First-principles data

Compound, Case, Method, Remark, Result
densified glassy SiO2, "reaction Si-O + HCl → Si-Cl + H-O of one molecule with one Si-O bond, local geometry of one site selected for a low transition state: Si–O 1.65 Å, Si–O–Si 116°, 4 O nearest neighbours at the attacked Si, 2 Si at the leaving O", transition-state theory on r2SCAN+rVV10, "not checked against measurements; the glass is a bond-switching model; rough, as the saddle's unstable mode wasn't resolved; no tunnelling or back reaction", base-10 logarithm of the ZPE-inclusive rate prefactor in s⁻¹ at 900 °C 11.6
gaseous isopropanol (iPrOH), "C atom (bonded to H, O and 2 C), isolated molecule", all-electron r2SCAN ΔSCF on r2SCAN+rVV10 geometries, -, C 1s chemical shift referenced to the carbon atom bonded to 4 H in the free CH4 molecule 1.38 eV